Computed values

La3VSb5 [P63/mcm, #193] by r2SCAN+rVV10 -> formation energy per atom -1.1 eV per atom
La2BiO4Br [P4mm] by r²SCAN -> formation energy per atom -2.8 eV per atom